First-principles data

With DD-PBE0 on HSE06 geometries, we obtain for the F-Ca pair (F$_\text{O}$–Ca$_\text{Zr}$) in monoclinic zirconia (P2$_1$/c, no. 14) (charge 0, spin 1/2, on the O site with 3 Zr at a mean 2.09 Å, about C1 symmetry, nucleus: Zr with 7 O at 1.99 to 2.35 Å, 2.14 Å from the atom with the most spin) (remark: this charge is never the stable one; the isotropic part lacks core polarization) an axial ⁹¹Zr hyperfine coupling b (A∥ = a + 2b) of -1.97 MHz.
Calculations on near-interface O vacancy in GeO$_2$/Ge(001) (2.1 Å into the amorphous GeO2 from interface 1, total charge 0, reaction: Ge-Ge + H2O → Ge-OH + H-Ge) with HISS (remark: one path at one site in one model; not checked against measurements) yield an energy of the initial state relative to the neutral site alone and H2O in the gas of 0.15 eV and an energy of the final state relative to the neutral site alone and H2O in the gas of 1.00 eV.
With LAK on r2SCAN geometries, we obtain for an O atom (bonded to 2 In and 1 Ga at 1.91 to 2.05 Å) in non-crystalline In-Ga oxide of metal composition In:Ga = 2:1 (defect-free, quenched sample 5) (remark: such values missed their lab check; a learned potential made the glass) a quadrupole coupling C_Q of ¹⁷O of 3.88 MHz.
With DD-PBE0 on HSE06 geometries, we obtain for Mo at an interstitial site (Mo$_\text{i}$) in 4H-silicon carbide (P6$_3$mc, no. 186) (4H polytype, charge +1, spin 1/2, about C3v symmetry, nucleus: C with 4 Si at 1.88 to 1.99 Å and 1 Mo at 2.31 Å, 2.31 Å from the atom with the most spin, mean of 3 alike) an isotropic ¹³C hyperfine coupling a of -4.76 MHz, an axial ¹³C hyperfine coupling b (A∥ = a + 2b) of 0.38 MHz and a net spin on the atom (in its Voronoi cell) of 0.007 electrons.